Computed values

ScZrIn6 in P4/mmm
functional: DFT (PBEsol)
volume: 21.9 Å³ per atom

LaAuSi2 in R-3m, keeping the LaRhSi2 lattice
functional: vdW-DF3-opt1
density of states within about 0.2 eV of the Fermi level: 0.178 states/eV per atom
mean Fermi velocity: 5.128 10⁵ m/s